Computed values

Q: What does r2SCAN+rVV10 give for HfVF8 (#66)?
A: The density is 4.71 g/cm3, the energy above the convex hull of competing phases is 27 meV atom⁻¹ and the cohesive energy is 5.47 eV per atom.

Q: What does DFT-PBE give for HfGa4 (#63)?
A: The density is 8.68 g/cm3, the energy above the convex hull of competing phases is 73 meV atom⁻¹, the cohesive energy is 3.61 eV per atom and the electronic DOS g(E_F) is 0.48 per eV per atom.

Q: What does DFT-PBE give for PrH2 (#225) (remark: 4f moments left out)?
A: The net magnetization is 0.00 μB per atom.

Task: estimate the DFT (r2SCAN) result for Mg3Ti6C2N7 (#88).
Answer: density 4.52 g/cm3, cohesive energy 5.97 eV per atom and electronic DOS g(E_F) 0.139 per eV per atom